Calculated properties

r2SCAN+rVV10 shifted to the HSE06 gap gives monoclinic Rb2Sc2PaSe6 (space group C2/m, No. 12) a refractive index at long wavelengths of 2.26, an electronic permittivity of 5.12, a refractive index at 589 nm of 2.36, a birefringence at long wavelengths of 0.216, a birefringence at 589 nm of 0.257 and an onset of direct absorption at 1 per μm of 1.88 eV. r2SCAN shifted to the HSE06 gap predicts that CaGaF5 (space group P212121) has a refractive index at long wavelengths of 1.45, an electronic permittivity of 2.10, a refractive index at 589 nm of 1.46, a birefringence at long wavelengths of 0.001, a birefringence at 589 nm of 0.001 and a Abbe number of 100.